First-principles data

Formula, Symmetry, Theory, "E_onset (direct absorption, α = 1/μm) [eV]", Calculated blueshift of the absorption onset from the bandgap [eV], "E_onset (direct absorption, α = 10/μm) [eV]", Absorption coefficient at 589 nm from direct transitions [per μm], Photovoltaic efficiency limit of a 0.5 μm film from direct optical transitions [%]
CdMg2K3F9, P-3m1, r2SCAN shifted to the HSE06 gap, 8.22, 0.54, 8.61, 0.00, 0.0
ZnAgCsS2, Cmme, r2SCAN+rVV10 shifted to the HSE06 gap, 3.46, 0.20, 4.03, 0.00, 1.7